Simulation summary

With r²SCAN, we obtain for Cu2Rh2Ni5 [C2/m] an avg. Bader charge (Ni) of 0.08 e, an avg. Bader charge (Rh) of -0.29 e and an avg. Bader charge (Cu) of 0.10 e. With r²SCAN, we obtain for CdCuAgSiSe4 [I-4] a G of 19.7 GPa, a Young's modulus (Y) of 53.3 GPa, a Poisson ratio (ν) of 0.35, a calculated density of 5.44 g/cc, a K of 60.7 GPa and a universal anisotropy index A^U of 0.73. Calculations on GaSc4C2Sb [P-6m2] with r²SCAN yield a density of states at the Fermi energy including spin-orbit interaction of 0.22 per eV per atom. Calculations on Al3Ga2Ca3 [P6_3/mmc] with r²SCAN yield a gallium electric field gradient (V_zz) of -2.92 ×10²¹ V/m², a Ga quadrupolar asymmetry parameter η_Q of 0.00, a size of the Ga NMR quadrupolar coupling C_Q of 12.1 MHz, a position of the highest-frequency peak in the gallium NQR spectrum of 6.04 MHz, an aluminum electric field gradient (V_zz) of -0.79 ×10²¹ V/m² and an Al quadrupolar asymmetry parameter η_Q of 0.13.